We ran PBEsol on orthorhombic HfTaTi2Si4 (space group Pmmm) and found that its density of states N(E) averaged over approximately EF ± 0.2 eV is 0.562 states/eV per atom.

When HfTa2W2C5 (space group Imm2) (+2.4% uniaxial strain along [010], other dimensions held) is calculated with r²SCAN, the density of states N(E) averaged over approximately EF ± 0.2 eV is 0.399 states/eV per atom, the E_strained − E_unstrained is 11.71 meV atom⁻¹ and the stress along the uniaxial loading direction (positive for tension) is 13.92 GPa.

We ran PBEsol on cubic MgAuSn (space group F-43m) (in the MgCuSn lattice) and found that its density of states N(E) averaged over approximately EF ± 0.2 eV is 0.307 states/eV per atom, its average Fermi velocity is 10.91 10⁵ m/s, its Hill-averaged shear modulus GH is 35.44 GPa, its VRH-averaged elastic modulus E is 98.19 GPa, its single-crystal elastic constant C11 is 183.1 GPa and its single-crystal elastic constant C12 is 122.7 GPa.

When hexagonal WPtS4 (space group P-6m2) ((0001) plane strained biaxially by +2%, remaining dimensions unchanged) is calculated with PBEsol, the density of states N(E) averaged over approximately EF ± 0.2 eV is 0.478 states/eV per atom.